Computed values

Task: estimate the r2SCAN result for Cu2GeSe2S in Imm2.
Answer: shear modulus of elasticity 30 GPa and modulus of elasticity 79 GPa

Q: What does r2SCAN give for Au2HgIn2Sn in R3m?
A: The shear modulus of elasticity is 14 GPa and the modulus of elasticity is 40 GPa.

Q: What does r2SCAN+rVV10 give for HgP in R-3m?
A: The shear modulus of elasticity is 16 GPa and the modulus of elasticity is 41 GPa.

Q: What does r2SCAN give for TlV3O9 in C2/c?
A: The shear modulus of elasticity is 15 GPa and the modulus of elasticity is 37 GPa.

Q: What does PBEsol give for Hf2Zr2O in P4/mmm?
A: The shear modulus of elasticity is 77 GPa and the modulus of elasticity is 195 GPa.

Task: estimate the r2SCAN result for In4C3 in R-3m.
Answer: shear modulus of elasticity 59 GPa and modulus of elasticity 150 GPa

Q: What does r2SCAN+rVV10 give for GdSbTe3 in R3m?
A: The shear modulus of elasticity is 20 GPa and the modulus of elasticity is 49 GPa.

Task: estimate the r2SCAN result for chalcopyrite ZnSiAs2 in I-42d.
Answer: shear modulus of elasticity 49 GPa and modulus of elasticity 121 GPa